Simulation summary

According to r²SCAN, a neutral v<sub>Se</sub> center (site 2 of 5) in Pb<sub>7</sub>SSe<sub>5</sub>Te in No. 8 (42 atoms per supercell, pure elements as reference) has a defect formation energy of 2.56 eV.
At the r²SCAN level, Sr<sub>2</sub>Au<sub>3</sub>CuGa<sub>4</sub> in No. 21 shows a density of states within about 0.4 eV of the Fermi level of 0.436 states/eV per atom.